Relaxed structures from a DFT study of interstitial H near the interface of SiO2 on Ge(001)

They can include metastable forms and reference structures, such as a clean host or a free molecule. Learned potentials proposed many of the starting structures, and made any amorphous part.

A periodic cell (Ge96H5O71Si30, charge +1), relaxed in r2SCAN:
202
Lattice="11.3532 0 0 0 11.3532 0 -0.0758 -0.4005 28.642" pbc="T T T"
O 8.191 7.825 0.005
O 0.039 5.778 0.273
O 5.674 11.259 0.406
Ge 9.836 10.116 0.63
Ge 6.994 6.819 0.808
Ge 4.536 10.071 1.013
Ge 6.738 1.152 1.077
Ge 2.019 1.879 1.101
Ge 3.688 3.717 1.079
Ge 1.181 6.821 1.143
H 9.344 4.45 1.54
Ge 11.169 8.566 2.149
Ge 0.042 2.705 2.348
Ge 8.434 5.448 2.302
Ge 5.653 8.305 2.308
Ge 8.449 11.255 2.285
Ge 5.484 2.742 2.408
Ge 2.852 11.282 2.411
Ge 2.693 5.459 2.464
Ge 9.847 7.021 3.613
Ge 9.879 1.315 3.682
Ge 4.182 6.939 3.726
Ge 1.319 9.824 3.656
Ge 7.083 9.761 3.713
Ge 6.988 4.133 3.751
Ge 4.226 1.273 3.895
Ge 1.298 4.094 3.89
Ge 8.443 2.711 5.139
Ge 2.741 8.39 5.109
Ge 11.313 11.233 5.143
Ge 5.603 5.555 5.183
Ge 11.227 5.611 5.155
Ge 8.476 8.359 5.151
Ge 5.67 11.164 5.2
Ge 2.787 2.678 5.28
Ge 1.327 1.283 6.614
Ge 7.056 1.28 6.587
Ge 4.196 4.152 6.623
Ge 9.829 4.17 6.558
Ge 1.332 6.993 6.572
Ge 7.029 6.976 6.571
Ge 4.166 9.785 6.555
Ge 9.876 9.809 6.558
Ge 5.625 2.702 8.01
Ge 11.263 2.75 7.976
Ge 2.756 5.572 8.004
Ge 8.429 5.564 8.01
Ge 5.596 8.38 7.978
Ge 11.287 8.406 8.014
Ge 2.767 11.207 8.005
Ge 8.464 11.215 7.999
Ge 4.185 1.281 9.411
Ge 9.867 1.32 9.38
Ge 1.343 4.139 9.415
Ge 7.031 4.14 9.426
Ge 4.189 6.981 9.408
Ge 9.853 6.981 9.429
Ge 1.34 9.827 9.437
Ge 7.005 9.803 9.39
Ge 5.601 -0.145 10.83
Ge 11.272 -0.062 10.822
Ge 2.764 2.699 10.831
Ge 8.456 2.703 10.818
Ge 5.601 5.554 10.829
Ge 11.287 5.557 10.841
Ge 2.791 8.409 10.819
Ge 8.415 8.411 10.836
Ge 7.039 1.27 12.215
Ge 4.205 4.108 12.229
Ge 9.882 4.096 12.238
Ge 1.374 7.007 12.211
Ge 9.809 9.904 12.207
Ge 1.342 1.305 12.287
Ge 6.991 6.99 12.259
Ge 4.18 9.813 12.275
Ge 11.291 8.522 13.521
Ge 5.644 2.662 13.63
Ge 8.435 5.521 13.587
Ge 2.798 5.551 13.604
Ge 2.74 -0.143 13.704
Ge 8.398 -0.097 13.734
Ge 11.28 2.707 13.738
Ge 5.569 8.394 13.727
Ge 9.914 7.011 14.811
Ge 7.071 4.075 15.025
Ge 4.179 1.29 15.063
Ge 1.336 4.235 15.071
Ge 4.13 6.967 15.124
Ge 1.334 9.784 15.138
Ge 9.835 1.299 15.192
Ge 6.968 9.807 15.169
Ge 0.379 6.209 16.191
Ge 3.034 3.027 16.317
Ge 8.699 8.478 16.286
Ge 5.474 5.315 16.352
Ge 2.23 7.875 16.369
Ge 8.784 3.089 16.473
Ge 11.005 10.943 16.537
Ge 5.524 -0.096 16.558
H 9.857 4.164 16.634
O 9.963 9.557 16.848
O 4.205 4.218 16.926
O 6.634 1.006 17.38
O 10.853 6.098 17.735
O 2.403 2.338 17.831
O 6.472 5.703 17.775
O 8.27 7.677 17.787
H 2.512 8.19 17.835
O 4.577 10.457 17.85
O 5.692 8.115 18.104
O 11.267 0.036 18.238
O 8.357 2.731 18.162
Si 6.924 7.107 18.453
Si 7.024 1.949 18.642
O 1.266 4.544 18.704
Si 5.157 9.393 18.938
O 5.848 2.982 18.996
Si 2.168 3.277 19.125
Si 0.123 5.597 19.138
O 8.935 10.605 19.358
Si 10.539 10.757 19.55
O 3.525 3.88 19.723
O 6.4 9.999 19.746
O 0.777 6.864 19.906
O 11.07 9.266 19.868
O 7.251 1.108 19.995
O 10.334 4.868 19.998
O 4.05 8.877 19.976
O 7.229 7.043 20.059
Si 5.051 3.741 20.157
Si 7.618 10.911 20.234
O 1.491 2.438 20.327
O 5.551 5.236 20.419
O 10.835 0.366 20.814
Si 0.483 8.2 20.771
Si 6.835 5.878 21.125
O 9.517 2.623 21.201
Si 9.527 4.24 21.238
O 8.016 4.783 21.211
O 1.853 8.88 21.31
Si 3.39 8.392 21.363
O 3.357 6.768 21.485
O 5.155 3.014 21.603
O 1.645 4.564 21.837
O 7.848 10.645 21.805
Si 10.414 1.466 21.913
Si 1.575 2.919 21.878
O 11.033 7.726 22.102
Si 2.643 5.695 22.478
O 0.328 2.204 22.595
O 10.29 4.688 22.598
O 6.432 6.37 22.627
O 4.177 9.068 22.607
O 2.873 2.422 22.686
Si 4.232 3.269 22.911
O 9.633 0.709 23.113
Si 8.156 0.074 23.187
O 3.83 4.826 23.176
O 7.13 1.301 23.415
O 1.738 6.592 23.482
O 4.829 0.119 23.606
Si 0.335 7.419 23.556
Si 4.344 9.971 23.939
Si 9.884 5.164 24.075
O 8.295 5.326 24.067
Si 7.04 6.312 24.136
O 5.03 2.699 24.177
Si 5.758 1.263 24.262
O 0.59 8.838 24.276
O 10.64 6.548 24.419
O 7.958 10.373 24.397
O 7.547 7.793 24.505
O 2.909 10.116 24.654
O 5.493 9.347 24.909
Si 7.096 9.213 25.117
O 10.22 4.091 25.237
Si 1.615 9.461 25.337
O 6.144 5.726 25.378
O 6.084 1.001 25.836
O 8.328 2.39 26.066
O 0.813 10.555 26.238
O 2.152 8.261 26.295
Si 9.257 3.654 26.472
H 9.666 7.862 26.649
O 7.505 9.208 26.7
Si 6.902 2.043 26.769
O 6.05 3.438 26.842
Si 6.595 4.966 26.757
O 8.227 4.877 26.863
Si 8.672 8.47 27.557
O 10.208 3.293 27.712
Si 0.836 10.835 27.833
Si 2.498 8.376 27.861
Ge 0.508 3.9 28.026
O 1.73 0.809 28.1
O 6.023 5.746 28.072
O 3.987 8.949 28.109
O 7.25 1.483 28.232
H 3.991 3.658 28.289
O 1.473 9.482 28.517
O 10.78 -0.311 28.595
O 2.298 6.957 28.574

A periodic cell (Ge96H5O71Si30, charge -1), relaxed in r2SCAN:
202
Lattice="11.3532 0 0 0 11.3532 0 -0.0758 -0.4005 28.642" pbc="T T T"
O 11.26 5.92 0.258
O 5.708 11.23 0.431
Ge 9.835 10.11 0.681
Ge 6.944 6.836 0.83
Ge 6.75 1.145 1.103
Ge 3.64 3.626 1.116
Ge 1.149 6.823 1.146
Ge 4.551 10.059 1.06
Ge 1.974 1.8 1.243
H 9.19 4.48 1.444
Ge 11.295 2.868 2.141
Ge 11.191 8.576 2.189
Ge 8.372 5.464 2.273
Ge 5.647 8.308 2.317
Ge 8.479 11.289 2.327
Ge 5.489 2.73 2.424
Ge 2.668 5.425 2.45
Ge 2.9 11.252 2.423
Ge 9.845 6.997 3.603
Ge 9.972 1.374 3.651
Ge 4.165 6.913 3.712
Ge 1.347 9.828 3.691
Ge 7.103 9.76 3.72
Ge 6.994 4.118 3.763
Ge 4.255 1.25 3.923
Ge 1.276 4.037 3.855
Ge 8.479 2.698 5.112
Ge 11.244 5.58 5.121
Ge 8.489 8.345 5.139
Ge 2.748 8.368 5.106
Ge 11.297 11.249 5.122
Ge 2.772 2.683 5.244
Ge 5.596 5.539 5.17
Ge 5.695 11.158 5.211
Ge 9.841 4.162 6.549
Ge 9.904 9.79 6.546
Ge 1.343 1.268 6.604
Ge 7.096 1.275 6.58
Ge 4.201 4.118 6.611
Ge 1.338 6.963 6.559
Ge 7.034 6.961 6.559
Ge 4.18 9.767 6.555
Ge 5.644 2.691 7.991
Ge 11.282 2.74 7.956
Ge 2.767 5.547 7.986
Ge 8.438 5.55 7.993
Ge 5.608 8.366 7.965
Ge 11.3 8.386 7.998
Ge 2.773 11.2 7.985
Ge 8.492 11.202 7.982
Ge 4.202 1.266 9.395
Ge 9.889 1.31 9.369
Ge 1.355 4.123 9.407
Ge 7.044 4.123 9.416
Ge 4.2 6.96 9.394
Ge 9.866 6.964 9.417
Ge 1.358 9.81 9.423
Ge 7.024 9.792 9.375
Ge 11.291 -0.075 10.804
Ge 2.78 2.684 10.814
Ge 8.472 2.689 10.803
Ge 5.612 5.541 10.814
Ge 11.297 5.541 10.828
Ge 2.803 8.395 10.801
Ge 8.429 8.399 10.817
Ge 5.615 11.197 10.81
Ge 7.05 1.259 12.203
Ge 4.215 4.097 12.218
Ge 9.894 4.081 12.23
Ge 1.386 6.996 12.197
Ge 7.005 6.979 12.244
Ge 9.824 9.894 12.191
Ge 1.358 1.293 12.274
Ge 4.195 9.8 12.261
Ge 11.303 8.513 13.504
Ge 5.655 2.655 13.615
Ge 2.805 5.541 13.589
Ge 8.448 5.513 13.574
Ge 2.753 -0.156 13.69
Ge 8.408 -0.107 13.716
Ge 11.294 2.692 13.723
Ge 5.581 8.384 13.711
Ge 9.925 7.007 14.801
Ge 7.08 4.072 15.016
Ge 4.186 1.285 15.052
Ge 1.342 4.228 15.062
Ge 4.139 6.958 15.108
Ge 1.343 9.776 15.127
Ge 9.846 1.286 15.179
Ge 6.977 9.8 15.16
Ge 0.388 6.204 16.181
Ge 3.042 3.025 16.303
Ge 5.479 5.309 16.339
Ge 8.709 8.475 16.273
Ge 2.24 7.866 16.354
Ge 5.53 -0.099 16.545
Ge 8.792 3.076 16.455
Ge 11.012 10.931 16.525
H 9.87 4.148 16.624
O 4.215 4.209 16.928
O 9.963 9.553 16.866
O 6.633 1.002 17.388
O 10.868 6.114 17.738
O 2.404 2.349 17.828
O 6.461 5.705 17.78
O 8.272 7.668 17.776
H 2.518 8.175 17.823
O 4.582 10.466 17.854
O 5.698 8.125 18.103
O 11.27 0.033 18.234
O 8.367 2.727 18.154
Si 6.925 7.109 18.444
Si 7.034 1.952 18.637
O 1.279 4.565 18.716
Si 5.161 9.401 18.936
O 5.864 2.991 19.001
Si 2.176 3.288 19.117
Si 0.131 5.616 19.141
O 8.936 10.603 19.362
Si 10.54 10.765 19.545
O 3.535 3.881 19.725
O 6.399 10.008 19.753
O 0.779 6.879 19.922
O 11.075 9.28 19.887
O 7.261 1.116 19.995
O 10.342 4.887 20.004
O 4.058 8.881 19.979
O 7.227 7.054 20.053
Si 5.061 3.749 20.155
Si 7.62 10.918 20.237
O 1.491 2.451 20.32
O 5.552 5.245 20.423
O 10.827 0.386 20.805
Si 0.491 8.216 20.788
Si 6.835 5.897 21.127
O 9.517 2.645 21.2
Si 9.532 4.263 21.244
O 8.019 4.805 21.209
O 1.865 8.899 21.315
Si 3.401 8.404 21.369
O 3.356 6.779 21.49
O 5.163 3.021 21.601
O 1.644 4.575 21.834
O 7.85 10.654 21.807
Si 10.409 1.483 21.908
Si 1.575 2.931 21.87
O 11.046 7.749 22.123
Si 2.642 5.705 22.481
O 0.329 2.214 22.585
O 10.291 4.703 22.606
O 6.426 6.396 22.622
O 4.194 9.078 22.608
O 2.875 2.431 22.672
Si 4.234 3.276 22.906
O 9.629 0.725 23.106
Si 8.153 0.085 23.192
O 3.83 4.833 23.167
O 7.122 1.308 23.413
O 1.739 6.598 23.488
O 4.826 0.131 23.604
Si 0.339 7.432 23.582
Si 4.349 9.981 23.948
O 8.287 5.353 24.042
Si 9.873 5.174 24.087
Si 7.029 6.332 24.141
O 5.026 2.708 24.172
Si 5.755 1.272 24.27
O 0.601 8.844 24.305
O 10.637 6.557 24.425
O 7.963 10.384 24.398
O 7.541 7.812 24.508
O 2.91 10.118 24.643
O 5.502 9.368 24.916
Si 7.105 9.229 25.14
O 10.189 4.093 25.236
O 6.116 5.742 25.361
Si 1.63 9.47 25.371
O 6.067 1.013 25.84
O 8.285 2.421 26.046
O 2.184 8.272 26.31
O 0.842 10.573 26.26
Si 9.22 3.68 26.479
H 9.662 7.889 26.679
O 7.52 9.235 26.709
Si 6.877 2.065 26.782
O 6.02 3.458 26.833
O 8.19 4.916 26.825
Si 6.558 4.991 26.762
Si 8.669 8.483 27.601
O 10.091 3.294 27.745
Si 2.501 8.37 27.892
Si 0.843 10.839 27.87
O 5.984 5.771 28.064
O 3.984 8.945 28.146
O 1.733 0.79 28.178
O 7.217 1.496 28.236
H 3.942 3.577 28.326
Ge 0.296 3.801 28.477
O 1.456 9.462 28.529
O 10.757 -0.334 28.579
O 2.283 6.945 28.577
O 8.069 7.416 28.631

A periodic cell (Ge96H5O71Si30, charge -1), relaxed in r2SCAN:
202
Lattice="11.3532 0 0 0 11.3532 0 -0.0758 -0.4005 28.642" pbc="T T T"
O 8.057 7.853 0.05
O 11.258 5.743 0.428
O 5.631 11.136 0.443
Ge 9.871 10.152 0.53
H 9.414 1.717 0.825
Ge 10.251 4.379 0.949
Ge 6.845 6.862 0.866
Ge 6.559 1.142 1.087
Ge 3.65 3.687 1.13
Ge 1.991 1.856 1.154
Ge 1.091 6.834 1.157
Ge 4.531 9.962 1.19
Ge 8.806 0.592 1.719
Ge 8.37 5.435 2.185
Ge 11.107 8.61 2.183
Ge 0.093 2.806 2.403
Ge 2.711 5.523 2.435
Ge 2.834 11.278 2.408
Ge 5.378 2.681 2.518
Ge 5.736 8.353 2.505
Ge 9.743 7.028 3.611
Ge 7.287 9.966 3.62
Ge 9.915 1.379 3.729
Ge 6.988 4.092 3.722
Ge 1.289 9.84 3.681
Ge 4.182 6.958 3.757
Ge 1.36 4.188 3.932
Ge 4.152 1.219 4
Ge 11.188 5.642 5.134
Ge 2.716 8.398 5.117
Ge 8.384 8.393 5.136
Ge 11.244 11.225 5.146
Ge 8.422 2.708 5.155
Ge 5.599 5.534 5.166
Ge 5.68 11.105 5.175
Ge 2.732 2.7 5.309
Ge 1.273 1.279 6.625
Ge 7.019 1.26 6.581
Ge 4.202 4.128 6.629
Ge 9.81 4.178 6.558
Ge 1.303 6.998 6.573
Ge 7.012 6.964 6.574
Ge 4.151 9.791 6.567
Ge 9.847 9.763 6.563
Ge 5.617 2.69 8.015
Ge 11.23 2.75 7.978
Ge 2.744 5.562 7.981
Ge 8.407 5.556 8.008
Ge 5.568 8.364 7.966
Ge 11.27 8.405 8.023
Ge 2.73 11.21 7.99
Ge 8.448 11.206 7.979
Ge 4.164 1.269 9.403
Ge 9.843 1.307 9.377
Ge 1.331 4.131 9.405
Ge 7.022 4.123 9.431
Ge 4.172 6.967 9.401
Ge 9.837 6.968 9.427
Ge 1.329 9.824 9.44
Ge 6.989 9.791 9.376
Ge 11.256 -0.07 10.815
Ge 2.752 2.69 10.819
Ge 8.44 2.684 10.815
Ge 5.585 5.543 10.818
Ge 11.274 5.545 10.829
Ge 2.777 8.4 10.805
Ge 8.399 8.403 10.82
Ge 5.583 11.197 10.812
Ge 7.024 1.252 12.209
Ge 4.19 4.1 12.221
Ge 9.873 4.075 12.228
Ge 1.364 6.996 12.196
Ge 6.982 6.978 12.246
Ge 9.799 9.888 12.197
Ge 1.334 1.295 12.278
Ge 4.17 9.798 12.264
Ge 11.287 8.506 13.504
Ge 5.638 2.659 13.612
Ge 2.777 5.54 13.591
Ge 8.43 5.511 13.57
Ge 2.732 -0.159 13.694
Ge 8.384 -0.12 13.719
Ge 11.272 2.689 13.725
Ge 5.554 8.378 13.71
Ge 9.92 6.99 14.8
Ge 4.181 1.282 15.042
Ge 7.064 4.074 15.017
Ge 1.317 4.225 15.065
Ge 4.111 6.957 15.107
Ge 1.321 9.766 15.13
Ge 9.83 1.272 15.174
Ge 6.96 9.779 15.156
Ge 0.364 6.189 16.213
Ge 3.028 3.016 16.28
Ge 5.454 5.312 16.333
Ge 8.694 8.448 16.257
Ge 8.793 3.075 16.433
Ge 2.215 7.858 16.363
Ge 5.543 -0.094 16.526
Ge 10.986 10.91 16.529
H 9.869 4.15 16.586
O 4.194 4.204 16.909
O 9.927 9.541 16.868
O 6.686 0.973 17.365
O 8.305 7.576 17.738
O 2.409 2.335 17.809
O 6.395 5.709 17.799
O 10.863 6.075 17.782
H 2.507 8.181 17.825
O 4.597 10.491 17.845
O 8.402 2.72 18.139
O 5.787 8.188 18.06
O 11.244 -0.02 18.243
Si 6.939 7.098 18.429
Si 7.073 1.932 18.611
O 1.315 4.562 18.717
O 5.892 2.97 18.948
Si 5.172 9.412 18.913
Si 2.205 3.277 19.098
Si 0.167 5.6 19.175
O 8.916 10.523 19.398
Si 10.523 10.713 19.56
O 3.57 3.862 19.703
O 6.341 10.028 19.825
O 0.825 6.875 19.928
O 4.021 8.809 19.857
O 11.081 9.247 19.942
O 7.3 1.106 19.976
O 7.233 7.044 20.039
Si 5.101 3.715 20.119
O 10.432 4.876 20.11
O 1.513 2.43 20.289
Si 7.609 10.905 20.262
O 5.609 5.195 20.441
O 10.82 0.362 20.792
Si 0.527 8.189 20.825
Si 6.878 5.886 21.127
O 9.534 2.623 21.21
O 8.086 4.824 21.239
Si 9.579 4.238 21.315
Si 3.441 8.361 21.291
O 1.909 8.875 21.337
O 3.377 6.741 21.436
O 5.198 2.943 21.541
Si 1.6 2.903 21.838
O 1.662 4.548 21.814
O 7.85 10.677 21.837
Si 10.438 1.46 21.901
O 11.104 7.686 22.163
Si 2.682 5.669 22.442
O 4.359 9.037 22.441
O 0.368 2.179 22.562
O 2.905 2.395 22.621
O 6.482 6.398 22.62
O 10.296 4.584 22.728
Si 4.267 3.235 22.835
O 9.688 0.706 23.118
O 3.888 4.796 23.088
Si 8.199 0.109 23.21
O 7.207 1.362 23.437
O 4.954 0.096 23.479
O 1.812 6.545 23.488
Si 0.401 7.353 23.62
Si 4.466 9.941 23.782
O 5.042 2.682 24.108
O 8.311 5.345 24.12
Si 7.096 6.382 24.132
Si 5.794 1.266 24.212
Si 9.893 5.104 24.201
O 7.674 7.858 24.412
O 0.667 8.753 24.364
O 2.986 10.055 24.378
O 8.005 10.434 24.435
O 10.718 6.465 24.476
O 5.562 9.327 24.811
Si 7.16 9.226 25.093
Si 1.796 9.459 25.268
O 10.139 4.067 25.417
O 6.149 5.922 25.379
O 6.007 1.036 25.8
O 1.107 10.658 26.098
O 8.203 2.429 26.193
O 2.447 8.357 26.255
O 5.897 3.581 26.639
Si 9.133 3.684 26.641
H 9.572 7.746 26.7
O 7.494 9.184 26.678
Si 6.696 2.159 26.755
Si 6.492 5.085 26.755
O 8.117 4.944 26.933
Si 8.616 8.431 27.6
Si 0.946 10.882 27.696
Si 2.519 8.335 27.869
O 9.923 3.285 27.978
O 1.673 0.913 28.102
O 5.893 5.8 28.083
O 10.778 10.889 28.18
O 6.737 1.718 28.275
H 4.012 3.593 28.347
O 1.921 6.931 28.356
O 4.013 8.612 28.389
O 1.614 9.578 28.432

A periodic cell (Ge96H5O71Si30, charge -1), relaxed in r2SCAN:
202
Lattice="11.3532 0 0 0 11.3532 0 -0.0758 -0.4005 28.642" pbc="T T T"
O 0.066 5.657 0.351
Ge 9.8 10.084 0.699
O 5.874 11.271 0.683
Ge 6.924 6.847 0.803
Ge 10.289 4.371 0.877
Ge 7.073 1.428 1.125
Ge 1.997 1.842 1.145
Ge 3.652 3.672 1.086
Ge 4.63 10.153 1.074
Ge 1.182 6.78 1.158
H 8.198 2.619 1.39
Ge 8.452 5.462 2.152
Ge 11.19 8.55 2.165
Ge 0.037 2.724 2.318
Ge 5.622 8.318 2.312
Ge 5.471 2.711 2.375
Ge 8.441 11.222 2.352
Ge 2.887 11.287 2.382
Ge 2.719 5.445 2.465
Ge 9.825 7.011 3.596
Ge 9.921 1.283 3.69
Ge 7.018 4.12 3.66
Ge 4.203 6.92 3.739
Ge 7.09 9.718 3.737
Ge 1.351 9.834 3.65
Ge 4.233 1.274 3.892
Ge 1.317 4.094 3.899
Ge 8.464 2.709 5.078
Ge 5.659 5.536 5.145
Ge 11.224 5.605 5.127
Ge 2.754 8.383 5.089
Ge 11.328 11.235 5.131
Ge 8.483 8.34 5.159
Ge 5.675 11.162 5.177
Ge 2.782 2.682 5.258
Ge 7.083 1.278 6.549
Ge 9.834 4.151 6.535
Ge 1.342 6.98 6.548
Ge 4.183 9.776 6.546
Ge 9.906 9.792 6.543
Ge 1.353 1.266 6.616
Ge 4.231 4.131 6.586
Ge 7.047 6.953 6.577
Ge 11.275 2.734 7.948
Ge 5.644 2.688 7.98
Ge 8.444 5.535 7.997
Ge 2.78 5.551 7.962
Ge 5.607 8.366 7.957
Ge 11.302 8.39 7.996
Ge 2.781 11.195 7.99
Ge 8.484 11.208 7.962
Ge 4.209 1.263 9.393
Ge 9.882 1.304 9.361
Ge 1.363 4.12 9.383
Ge 7.044 4.113 9.415
Ge 4.201 6.959 9.387
Ge 9.872 6.956 9.412
Ge 1.361 9.807 9.423
Ge 7.027 9.791 9.362
Ge 11.286 -0.083 10.797
Ge 2.781 2.681 10.804
Ge 8.468 2.678 10.799
Ge 5.609 5.534 10.809
Ge 11.309 5.532 10.814
Ge 2.801 8.384 10.799
Ge 8.428 8.392 10.806
Ge 5.622 11.191 10.804
Ge 7.051 1.249 12.204
Ge 4.212 4.09 12.216
Ge 9.902 4.07 12.216
Ge 1.388 6.979 12.197
Ge 7.006 6.971 12.238
Ge 4.202 9.789 12.248
Ge 9.826 9.877 12.184
Ge 1.355 1.287 12.263
Ge 11.295 8.484 13.5
Ge 5.651 2.643 13.611
Ge 2.806 5.53 13.598
Ge 8.455 5.5 13.559
Ge 2.752 -0.173 13.667
Ge 8.416 -0.121 13.707
Ge 11.294 2.682 13.721
Ge 5.581 8.374 13.709
Ge 9.916 6.985 14.812
Ge 4.176 1.266 15.035
Ge 7.093 4.057 15
Ge 1.337 4.217 15.069
Ge 4.145 6.947 15.118
Ge 1.351 9.744 15.098
Ge 6.987 9.79 15.149
Ge 9.853 1.262 15.175
Ge 0.371 6.183 16.209
Ge 3.043 3.005 16.295
Ge 5.507 5.3 16.334
Ge 8.698 8.456 16.283
Ge 8.796 3.055 16.445
Ge 2.235 7.847 16.362
Ge 5.53 -0.113 16.519
Ge 11.033 10.892 16.495
H 9.879 4.119 16.617
O 9.988 9.511 16.843
O 4.239 4.184 16.873
O 6.6 1.014 17.369
O 2.425 2.35 17.836
O 6.485 5.667 17.791
O 10.833 6.079 17.759
O 8.245 7.686 17.801
H 2.51 8.189 17.824
O 4.588 10.418 17.807
O 8.357 2.715 18.141
O 5.653 8.044 18.149
O 0 -0.038 18.198
Si 6.922 7.073 18.476
Si 7.012 1.956 18.619
O 1.171 4.479 18.761
Si 5.164 9.378 18.915
O 5.854 3.011 18.976
Si 2.199 3.296 19.122
Si 0.09 5.6 19.174
O 8.961 10.678 19.251
Si 10.562 10.756 19.501
O 3.539 4.042 19.593
O 6.448 9.979 19.661
O 0.777 6.876 19.903
O 11.003 9.255 19.911
O 7.228 1.105 19.972
O 4.061 8.946 19.994
Si 5.027 3.78 20.105
O 10.31 4.95 20.107
O 7.256 7.009 20.082
Si 7.647 10.912 20.154
O 1.676 2.41 20.37
O 5.574 5.229 20.488
O 10.864 0.403 20.735
Si 0.469 8.201 20.784
O 9.535 2.638 21.195
Si 6.855 5.88 21.188
Si 9.536 4.251 21.333
O 8.018 4.773 21.316
O 1.838 8.914 21.278
O 3.346 6.803 21.447
Si 3.377 8.43 21.354
O 5.003 2.961 21.5
O 7.929 10.59 21.705
O 1.669 4.571 21.824
Si 10.435 1.463 21.869
Si 1.615 2.924 21.909
O 11.061 7.711 22.133
Si 2.664 5.719 22.452
O 0.344 2.195 22.555
O 4.139 9.082 22.621
O 10.288 4.623 22.722
O 6.456 6.387 22.683
O 2.847 2.474 22.836
Si 4.234 3.3 22.886
O 9.669 0.666 23.049
Si 8.188 0.032 23.092
O 3.879 4.869 23.12
O 7.156 1.265 23.234
O 4.808 0.171 23.476
O 1.776 6.596 23.48
Si 0.373 7.421 23.591
Si 4.319 10.046 23.913
Si 5.802 1.279 24.109
O 5.156 2.757 24.068
Si 9.908 5.163 24.196
O 8.326 5.385 24.153
Si 7.03 6.317 24.215
O 0.646 8.841 24.292
O 7.961 10.351 24.303
O 10.695 6.548 24.462
O 7.471 7.81 24.604
O 2.891 10.222 24.632
O 5.475 9.454 24.887
Si 7.07 9.28 25.128
O 10.229 4.138 25.402
O 6.114 5.68 25.411
Si 1.643 9.51 25.363
O 6.123 0.984 25.657
O 8.323 2.428 25.999
O 0.791 10.572 26.247
O 2.248 8.347 26.311
Si 9.209 3.661 26.578
H 9.63 8.005 26.643
Si 6.902 1.98 26.677
O 7.5 9.37 26.69
O 6.033 3.366 26.834
Si 6.531 4.915 26.811
O 8.164 4.876 26.932
Si 8.61 8.552 27.567
O 9.965 3.226 27.927
Si 2.522 8.414 27.906
Si 0.796 10.854 27.852
O 7.186 1.203 28.013
O 1.637 0.855 28.111
O 5.924 5.657 28.124
O 4.012 8.952 28.197
H 3.901 3.637 28.288
O 2.206 6.968 28.527
O 7.964 7.394 28.462
O 1.484 9.524 28.529
O 10.722 -0.36 28.59
